A free-standing wire, 0.44 nm across and running along [0001], of hexagonal titanium [No. 194] (4 atoms per repeat, in a competing spin state with moments of up to 0.9 μB that sum to 2.82 μB) was studied in RPBE on rescaled r2SCAN geometries (remark: a lower magnetic state may have been missed), where its energy per 4-atom cell relative to the spin state with moments of up to 0.53 μB summing to 1.63 μB equals 0.061 eV.